Simulation summary

When CuAgAl2O4 (space group No. 82) is calculated with vdW-DF2 (remark: doubtful: the cell and its end members may not have kept one structure), the energy of mixing ΔE_mix (reference states: AgAlO2 and CuAlO2, both in space group I-42d) is 22.22 meV atom⁻¹.